Computed values

According to GAM, TiNbNi2Zn2 (No. 164) (remark: without LO-TO splitting) has an ω_max(Γ) of 320 cm⁻¹.
According to HSE, LaRu2SiAs (No. 107) (biaxial ε∥ = -1%, (001) plane) (remark: without LO-TO splitting) has an ω_max(Γ) of 389 cm⁻¹.